Computed values

monoclinic hafnia in P21/c, Ti–N complex (TiHf–NO), charge +2, spin 1/2, on the O site with 3 Hf at a mean 2.08 Å, about C1 symmetry, nucleus: Ti with 6 O at 1.92 to 2.26 Å and 1 N at 2.01 Å, part of the defect, 2.01 Å from the atom with the most spin
functional: HSE06
remark: transition-metal guests' couplings missed their lab check; much of the isotropic part may be the PAW potential's error; the orbital term is left out, and may be large
⁴⁷Ti hyperfine matrix eigenvalue with the smallest absolute value: 0.30 MHz
⁴⁷Ti principal hyperfine coupling constant (intermediate in magnitude): 1.38 MHz
principal value of A(⁴⁷Ti) with the largest magnitude: 1.94 MHz
a_iso^core(⁴⁷Ti): -2.40 MHz